DFT results

Cu3Au6Ge3SiP5 in Pc, NSP calculation / r²SCAN+rVV10 / cell volume per atom: 18.4 Å^3/atom
WSi2O7 in P21 / r²SCAN+rVV10 / cell volume per atom: 13.0 Å^3/atom
ReN in P-3m1 / DFT (r2SCAN) / cell volume per atom: 10.2 Å^3/atom
Na4CdOF4 in P4/nmm / DFT (r2SCAN) / cell volume per atom: 12.3 Å^3/atom
BiV3O6 in P63/mcm / r²SCAN+U+rVV10 / cell volume per atom: 11.6 Å^3/atom
Fe2SBr2 in P-1 / r²SCAN+rVV10 / cell volume per atom: 22.3 Å^3/atom
NiZrN2 in P4/mmm / DFT (r2SCAN) / cell volume per atom: 10.8 Å^3/atom
CrTeI in P41212 / r²SCAN+rVV10 / cell volume per atom: 29.3 Å^3/atom
AgCuSb2Te2S2 in Pm / vdW-DF3-opt2 / cell volume per atom: 25.0 Å^3/atom
ZrVSbO7 in Cmce / r²SCAN+rVV10 / cell volume per atom: 14.0 Å^3/atom
Sr3ZrSe5 in C2/m / DFT (r2SCAN) / cell volume per atom: 29.6 Å^3/atom
Ba2MnAlN3 in Cmce / DFT (r2SCAN) / cell volume per atom: 17.9 Å^3/atom